First-principles data

Formula & Case & Functional & Remark & Result \\
\hline
amorphous In-Ga oxide (In:Ga = 2:1) & In atom (bonded to 5 O at 2.07 to 2.24 Å), defect-free, quenched sample 4 & HSE06 on r2SCAN geometries & such values missed their lab check, which had only other elements; a learned potential made the glass & ¹¹⁵In nuclear quadrupole coupling constant (C_Q) 292 MHz \\
a-InZnO (In:Zn = 2:1) & In atom (bonded to 5 O; to 6 O without the defect; 2.75 Å from the defect) at an O vacancy holding two H (charge 0; as two H on metals; the missing O was bonded to 4 In; nearest metals In at 2.1 Å, In at 2.3 Å, In at 2.4 Å, In at 2.8 Å and Zn at 3.7 Å) & r²SCAN & such values missed their lab check, which had only other elements; a learned potential made the glass & ¹¹⁵In nuclear quadrupole coupling constant (C_Q) -120 MHz; quadrupole asymmetry parameter η 0.48 \\